First-principles data

TiSe in Pnma, (110) surface, 9.0 Å film
functional: r²SCAN
⟨dNN⟩: 2.512 angstrom
separation of the film's two opposite outermost atomic planes: 9.160 angstrom
shortest interatomic distance: 2.440 angstrom

BaMn2Bi2 in I4/mmm, (100) surface, 4.5 Å film
functional: GGA-PBEsol
remark: not the ground state
⟨dNN⟩: 2.832 angstrom
separation of the film's two opposite outermost atomic planes: 3.449 angstrom
shortest interatomic distance: 2.679 angstrom

dipotassium hexafluorozirconate(110) slab in No. 15, 11.3 Å thick layer
functional: HSE
⟨dNN⟩: 2.204 angstrom
separation of the film's two opposite outermost atomic planes: 10.06 angstrom
shortest interatomic distance: 2.017 angstrom

PtZr₃N(110) slab in No. 63, 12.8 Å thick layer
functional: r²SCAN
⟨dNN⟩: 2.327 angstrom
separation of the film's two opposite outermost atomic planes: 11.75 angstrom
shortest interatomic distance: 2.070 angstrom

Fe₂La₂O₃S₂(100) slab in No. 139, 3.9 Å thick layer
functional: GGA-PBEsol
⟨dNN⟩: 2.207 angstrom
separation of the film's two opposite outermost atomic planes: 4.331 angstrom
shortest interatomic distance: 2.020 angstrom

Zn₃Ni₂Pd₂(101̄1) slab in No. 166, 3.5 Å thick layer
functional: r²SCAN
⟨dNN⟩: 2.425 angstrom
separation of the film's two opposite outermost atomic planes: 2.675 angstrom
shortest interatomic distance: 2.405 angstrom

WPtSrO₆(112̄0) slab in No. 149, 5.2 Å thick layer
functional: HSE
⟨dNN⟩: 1.867 angstrom
separation of the film's two opposite outermost atomic planes: 4.916 angstrom
shortest interatomic distance: 1.741 angstrom

GaRuMg, (100)-oriented slab, slab thickness of about 10 Å, indexed in the ordered cell, Ga atoms nearest the surface replaced with Zn
functional: GGA-PBEsol
⟨dNN⟩: 2.587 angstrom
thickness excluding van der Waals radii: 8.960 angstrom
nearest-neighbor distance between a substituted site and the rest of the film: 2.528 angstrom

Al₃CuPt₄(100) slab in No. 69, 5.9 Å thick layer
functional: r²SCAN
⟨dNN⟩: 2.544 angstrom
separation of the film's two opposite outermost atomic planes: 4.333 angstrom
shortest interatomic distance: 2.461 angstrom

ordered MoS₀.₅Te₁.₅ in No. 12, atomically thin sheet, N = 3 layers
functional: r2SCAN+rVV10
⟨dNN⟩: 2.562 angstrom
thickness excluding van der Waals radii: 17.78 angstrom
average spacing between neighboring layers: 7.024 angstrom

In₂ZnLa₃(110) slab in No. 123, 10.6 Å thick layer
functional: r²SCAN
⟨dNN⟩: 3.275 angstrom
separation of the film's two opposite outermost atomic planes: 8.420 angstrom
shortest interatomic distance: 3.120 angstrom

Ga₂InAu₄(101̄1) slab in No. 166, 10.9 Å thick layer
functional: r²SCAN
⟨dNN⟩: 2.614 angstrom
separation of the film's two opposite outermost atomic planes: 9.336 angstrom
shortest interatomic distance: 2.511 angstrom

Bi₂Ba₅O₂(010) slab in No. 12, 11.1 Å thick layer
functional: HSE
⟨dNN⟩: 2.698 angstrom
separation of the film's two opposite outermost atomic planes: 8.870 angstrom
shortest interatomic distance: 2.383 angstrom

RbO2 in C2/c, (010) surface, 6.8 Å film
functional: r²SCAN
⟨dNN⟩: 1.816 angstrom
separation of the film's two opposite outermost atomic planes: 5.436 angstrom
shortest interatomic distance: 1.319 angstrom

MoW₄Ta₂(010) slab in No. 8, 11.2 Å thick layer
functional: r²SCAN
⟨dNN⟩: 2.701 angstrom
separation of the film's two opposite outermost atomic planes: 9.082 angstrom
shortest interatomic distance: 2.656 angstrom

Ni₃Pt₃Mo(0001) slab in No. 176, 8.6 Å thick layer
functional: r²SCAN
⟨dNN⟩: 2.517 angstrom
separation of the film's two opposite outermost atomic planes: 6.549 angstrom
shortest interatomic distance: 2.463 angstrom

Pt3Pd2 in I4/mmm, (110) surface, 7.8 Å film
functional: r²SCAN
⟨dNN⟩: 2.718 angstrom
separation of the film's two opposite outermost atomic planes: 5.951 angstrom
shortest interatomic distance: 2.678 angstrom

HoAuPb in F-43m, (110) surface, 4.8 Å film
functional: GGA-PBEsol
⟨dNN⟩: 2.836 angstrom
separation of the film's two opposite outermost atomic planes: 2.613 angstrom
shortest interatomic distance: 2.784 angstrom

Ti2Nb2CN3 in P4/mmm, (110) surface, 6.5 Å film
functional: r²SCAN
⟨dNN⟩: 2.091 angstrom
separation of the film's two opposite outermost atomic planes: 4.576 angstrom
shortest interatomic distance: 1.982 angstrom

NaO2Cl in C2/c, (100) surface, 11.6 Å film
functional: HSE
⟨dNN⟩: 1.757 angstrom
separation of the film's two opposite outermost atomic planes: 10.20 angstrom
shortest interatomic distance: 1.548 angstrom

K2IrBr6 in Fm-3m, (111) surface, 17.6 Å film
functional: r²SCAN
⟨dNN⟩: 2.716 angstrom
separation of the film's two opposite outermost atomic planes: 14.74 angstrom
shortest interatomic distance: 2.479 angstrom

CdAt₂ in No. 166, atomically thin sheet, 1L
functional: HSE06+D3
⟨dNN⟩: 3.090 angstrom
thickness excluding van der Waals radii: 3.569 angstrom
unit-cell parameter a: 4.369 angstrom

RhNbBaO₆(112̄0) slab in No. 149, 5.3 Å thick layer
functional: r²SCAN
⟨dNN⟩: 1.923 angstrom
separation of the film's two opposite outermost atomic planes: 5.124 angstrom
shortest interatomic distance: 1.766 angstrom

Al₆Ga₂Fe, (101̄0)-oriented slab, slab thickness of about 12 Å, indexed in the ordered cell, Al atoms nearest the surface replaced with Zr
functional: GGA-PBEsol
⟨dNN⟩: 2.530 angstrom
thickness excluding van der Waals radii: 10.72 angstrom
nearest-neighbor distance between a substituted site and the rest of the film: 2.608 angstrom